Calculations on an O atom (bonded to 2 In and 1 Zn at 1.94 to 2.19 Å) in low-density amorphous InGaZnO4 (5.24 g/cm³) (quenched structure 8, no defects) with HSE06 on r2SCAN geometries (remark: such values missed their lab check; a learned potential made the glass) yield a ¹⁷O quadrupole coupling C_Q (eQV_zz/h) of 5.56 MHz.

Calculations on an O atom (bonded to 3 In and 1 Zn at 2.04 to 2.25 Å) in amorphous In-Ga-Zn oxide (In:Ga:Zn = 2:1:1) (defect-free, quenched sample 3) with LAK on r2SCAN geometries (remark: such values missed their lab check; a learned potential made the glass) yield a ¹⁷O quadrupole coupling C_Q (eQV_zz/h) of -3.77 MHz.

With LAK on r2SCAN geometries, we obtain for an O atom (bonded to 1 In, 2 Ga and 1 Zn; 3.96 Å from the defect) at interstitial H (charge -1; as a hydroxyl; nearest metals Zn at 2.3 Å, Zn at 2.4 Å, In at 2.7 Å, In at 2.7 Å and In at 3.1 Å) in amorphous In-Ga-Zn-O (In:Ga:Zn = 5:1:6) (remark: such values missed their lab check; a learned potential made the glass; metals trap two of the electrons, and in HSE06 such forms are almost never as stable as charge +1; includes a lasting rearrangement of the glass) a ¹⁷O quadrupole coupling C_Q (eQV_zz/h) of -2.51 MHz.

With LAK on r2SCAN geometries, we obtain for an O atom (bonded to 2 In and 2 Zn at 2.01 to 2.19 Å) in In-Zn-O in the amorphous phase (In:Zn at. ratio 1:1) (quenched structure 1, no defects) (remark: such values missed their lab check; a learned potential made the glass) a ¹⁷O quadrupole coupling C_Q (eQV_zz/h) of 2.37 MHz.